Formula & Space group & Functional & Result \\
\hline
Ga2RhV & P4/mmm & DFT-r2SCAN & Bader partial charge averaged over V sites 0.66 e; Bader partial charge averaged over Rh sites -0.77 e; Bader partial charge averaged over Ga sites 0.05 e \\
UCr2Na3Se6 & C2/m & DFT-r2SCAN & Bader partial charge averaged over Na sites 0.85 e; Bader partial charge averaged over Cr sites 1.24 e; Bader partial charge averaged over U sites 1.92 e; Bader partial charge averaged over Se sites -1.16 e \\
Sr2SmCu2GaO7 & Ima2 & r2SCAN+U & Bader partial charge averaged over Sr sites 1.61 e; Bader partial charge averaged over Sm sites 2.19 e; Bader partial charge averaged over Cu sites 1.10 e; Bader partial charge averaged over Ga sites 1.85 e; Bader partial charge averaged over O sites -1.35 e \\
ZnRh5Fe2 & I4/mmm & DFT-r2SCAN & Bader partial charge averaged over Fe sites 0.66 e; Bader partial charge averaged over Rh sites -0.37 e; Bader partial charge averaged over Zn sites 0.51 e \\
Ba2EuSbO6 & Fm-3m & DFT-r2SCAN & Bader partial charge averaged over Ba sites 1.59 e; Bader partial charge averaged over Eu sites 2.07 e; Bader partial charge averaged over Sb sites 3.04 e; Bader partial charge averaged over O sites -1.38 e \\
ordered Sr0.5Ca0.5GaAl & P-3m1 & DFT-r2SCAN & Bader partial charge averaged over Sr sites 1.37 e; Bader partial charge averaged over Ca sites 1.40 e; Bader partial charge averaged over Ga sites -2.09 e; Bader partial charge averaged over Al sites 0.71 e \\
Al2AuCuTe4 & I-4 & r2SCAN+rVV10 & Bader partial charge averaged over Cu sites 0.23 e; Bader partial charge averaged over Au sites -0.26 e; Bader partial charge averaged over Al sites 1.97 e; Bader partial charge averaged over Te sites -0.98 e \\
Y2LaLi3Se6 & C2/m & DFT-r2SCAN & Bader partial charge averaged over Li sites 0.91 e; Bader partial charge averaged over La sites 1.84 e; Bader partial charge averaged over Y sites 1.96 e; Bader partial charge averaged over Se sites -1.42 e \\
ordered In0.5Al0.5Sb & P-4m2 & r2SCAN+rVV10 & Bader partial charge averaged over In sites 0.52 e; Bader partial charge averaged over Al sites 1.78 e; Bader partial charge averaged over Sb sites -1.15 e \\
NbOF3 & P42/mnm & r2SCAN+rVV10 & Bader partial charge averaged over Nb sites 3.04 e; Bader partial charge averaged over O sites -1.11 e; Bader partial charge averaged over F sites -0.65 e \\
BaRuIn4 & Pmma & DFT-r2SCAN & Bader partial charge averaged over Ba sites 1.19 e; Bader partial charge averaged over Ru sites -0.93 e; Bader partial charge averaged over In sites -0.06 e \\
SnPbLi4O6 & C2 & DFT-r2SCAN & Bader partial charge averaged over Li sites 0.91 e; Bader partial charge averaged over Pb sites 2.06 e; Bader partial charge averaged over Sn sites 2.48 e; Bader partial charge averaged over O sites -1.36 e \\